Simulation summary

- MFM capacitor at 0 V (ferroelectric: Pca21 HfO2 (111), both electrodes: Ag (111)), 6 cation planes thick, fcc Ag strained to fit the film, abrupt single-domain model, polarization counted from cubic fluorite, at the interface that the polarization points toward: r2SCAN+rVV10 (remark: not checked against measurements; the electrode is strained by up to 7.0%; an electrode reconstructed) N_contacts/A for O(film)–Ag(electrode) 6.7 per nm², min. contact length (film O to electrode Ag) 2.30 Å, mean separation of film O and electrode Ag atoms in contact across the interface 2.39 Å, N_contacts/A for Hf(film)–Ag(electrode) 17.8 per nm², min. contact length (film Hf to electrode Ag) 3.08 Å, mean separation of film Hf and electrode Ag atoms in contact across the interface 3.43 Å